Calculated properties

(10-10)-oriented molybdenum mononitride surface (P6₃/mmc), 7.4 Å thick layer; PBEsol; density of states within about 0.2 eV of the Fermi energy: 0.602 states/eV per atom
rock-salt YBi (Fm-3m), (001) surface, 9.4 Å film; r²SCAN; density of states within about 0.2 eV of the Fermi energy: 0.088 states/eV per atom
(100)-oriented tetragonal diplatinum silicide surface, 4.0 Å thick layer; WC; density of states within about 0.2 eV of the Fermi energy: 0.483 states/eV per atom
(100)-oriented Li₃Mo₂AlO₆ surface (C2/m), 13.5 Å thick layer; PBE; density of states within about 0.2 eV of the Fermi energy: 0.238 states/eV per atom
Cu2HfP2 (P-3m1); RPBE; density of states within about 0.2 eV of the Fermi energy: 0.124 states/eV per atom
L10 NiCu (P4/mmm); BLYP (remark: doubtful); density of states within about 0.2 eV of the Fermi energy: 1.244 states/eV per atom
α-CTa2 (P-3m1), (11-20) surface, 7.7 Å film; PBEsol; density of states within about 0.2 eV of the Fermi energy: 0.635 states/eV per atom
(010)-oriented ThWB₄ surface (Cmmm), 14.4 Å thick layer; r²SCAN+SOC; density of states within about 0.2 eV of the Fermi energy: 0.316 states/eV per atom
(111)-oriented CaF2-type cobalt disilicide surface, 15.3 Å thick layer; LDA; density of states within about 0.2 eV of the Fermi energy: 0.468 states/eV per atom
NbPt₂ (Immm); LDA; density of states within about 0.2 eV of the Fermi energy: 0.532 states/eV per atom; average Fermi velocity: 6.275 10⁵ m/s
NiAs-type IrSn (P63/mmc), (11-20) surface, 6.1 Å film; PBE (remark: doubtful); density of states within about 0.2 eV of the Fermi energy: 0.797 states/eV per atom
Ni2InSb (Pmn21), (100) surface, 5.7 Å film; PBE; density of states within about 0.2 eV of the Fermi energy: 0.683 states/eV per atom
GaAlAsBi (R3m); r²SCAN; density of states within about 0.2 eV of the Fermi energy: 0.048 states/eV per atom
(001)-oriented Pt2Mo-type VNi₂ surface, 7.5 Å thick layer; PBEsol; density of states within about 0.2 eV of the Fermi energy: 1.417 states/eV per atom
(001)-oriented Au₂Ni₃Sn₂ surface (C2/m), 15.1 Å thick layer; PBEsol; density of states within about 0.2 eV of the Fermi energy: 0.736 states/eV per atom
(10-10)-oriented magnesium stannide surface (P-62m), 9.7 Å thick layer; AM05; density of states within about 0.2 eV of the Fermi energy: 0.421 states/eV per atom
(10-10)-oriented hafnium nitride surface (P6₃/mmc), 10.9 Å thick layer; PW91; density of states within about 0.2 eV of the Fermi energy: 0.384 states/eV per atom
(001)-oriented Hf₂ZrC₃ surface (Immm), 9.9 Å thick layer; PBE; density of states within about 0.2 eV of the Fermi energy: 0.324 states/eV per atom
(100)-oriented Hf₂Zr₂AuCu surface (C2/m), 16.9 Å thick layer; PBE; density of states within about 0.2 eV of the Fermi energy: 1.099 states/eV per atom
Fe (Fm-3m), (001) surface, 3.4 Å film; PBEsol (remark: doubtful); density of states within about 0.2 eV of the Fermi energy: 2.434 states/eV per atom
TaMoC2 (Imm2), (100) surface, 8.8 Å film; r²SCAN; density of states within about 0.2 eV of the Fermi energy: 0.502 states/eV per atom
(111)-oriented indium surface (Im-3m), 5.5 Å thick layer; PBE (remark: doubtful); density of states within about 0.2 eV of the Fermi energy: 0.550 states/eV per atom
IrRh₅, (100) film, t_film ≈ 13 Å, surface ∥ parent {111}_cubic; r²SCAN; density of states within about 0.2 eV of the Fermi energy: 1.335 states/eV per atom
(110)-oriented B2 ruthenium aluminide surface, 4.2 Å thick layer; WC (remark: doubtful); density of states within about 0.2 eV of the Fermi energy: 1.538 states/eV per atom